First-principles data

With DFT (r2SCAN), we obtain for intermetallic TiNi₄Pt (F4̄3m, cubic) a magnetic moment per atom of 0.21 μB per atom.
Calculations on Y₂ScPtGa₃Ge₂ (Amm2, orthorhombic) with DFT (r2SCAN) yield a Ge-site V_zz of -11.9 ×10²¹ V/m², a quadrupole asymmetry parameter for germanium of 0.06, a magnitude of e²qQ/h at the Ge site of 56.2 MHz and a highest-frequency Ge NQR line of 9.37 MHz.
With DFT (r2SCAN), we obtain for erbium platinum silicide (ErPt₂Si₂) (P4/nmm, tetragonal) a ΔH_f of -1.15 eV/atom.
With r2SCAN+U shifted to the HSE06 gap, we obtain for Sr2FeO4 (P21/c) a n (λ = 589 nm, E nearly ⊥ ab) of 2.04, a refractive index at 589 nm for light polarized along b of 2.18 and a 589 nm refractive index along an indicatrix axis inclined at 7° to a of 2.26.
With DFT (r2SCAN), we obtain for Ca3Cu4Si2 (C2/m) a plasma energy ħω_p of 3.21 eV, a √⟨v_F²⟩ of 4.86 ×10⁵ m/s, an electrical resistivity times electron MFP of 24.9 ×10⁻¹⁶ Ω m², a smallest intraband plasma frequency of 1.78 eV, a maximum plasma energy ħω_p of 4.05 eV and a ρ_0λ along the best axis of 15.3 ×10⁻¹⁶ Ω m².
With DFT (r2SCAN), we obtain for intermetallic Zr₂Co₂Ga (Immm, orthorhombic) a ΔH_f of -0.39 eV/atom.
Calculations on intermetallic YMnAl (Imma, orthorhombic) with DFT (r2SCAN) yield a single-crystal elastic constant C44 of 56.1 GPa, a single-crystal elastic constant C55 of 50.1 GPa and a single-crystal elastic constant C66 of 48.5 GPa.
Calculations on Ca3Rh4Si4 (I-43m) with DFT (r2SCAN) yield a real dielectric function ε_1(633 nm) of 0.30 and a dielectric loss factor ε″ at 633 nm wavelength of 10.
Calculations on sodium thallium neptunium fluoride (NaTlNpF₆) (P3̄1c, trigonal) with DFT (r2SCAN) yield a ΔH_f of -3.29 eV/atom.
Calculations on SnW₃(PO₄)₆ (P1, triclinic) with r2SCAN+U yield a K_0 of 57 GPa.
Calculations on intermetallic NiAgAu₂ (P4/mmm, tetragonal) with DFT (r2SCAN) yield a Ni-site V_zz of -3.05 ×10²¹ V/m², a quadrupole asymmetry parameter for nickel of 0.00, a magnitude of e²qQ/h at the Ni site of 12.0 MHz, a highest-frequency Ni NQR line of 5.98 MHz, an Ag-site V_zz of -1.93 ×10²¹ V/m² and a quadrupole asymmetry parameter for silver of 0.00.
With DFT (r2SCAN), we obtain for Ca2MgMnSe4 (P2/m) a spacing between the uppermost valence band and the next one of like spin of 0.00 eV.
Calculations on intermetallic Tb₃Ir₃Ga₈ (Immm, orthorhombic) with DFT (r2SCAN) yield a V/N of 17.9 Å³ per atom.
With DFT (r2SCAN), we obtain for intermetallic Ca₂Pd₃Zn (R3̄m, rhombohedral) a ΔH_f of -0.73 eV/atom.
Calculations on Ag₅AsO₆ (C2/m, monoclinic) with DFT (r2SCAN) yield a mean Bader effective charge Q_B of Ag of 0.75 e, a mean Bader effective charge Q_B of As of 2.76 e and a mean Bader effective charge Q_B of O of -1.09 e.
Calculations on ScHfPt4Ga2 (P-6m2) with DFT (r2SCAN) yield a K_0 of 180 GPa.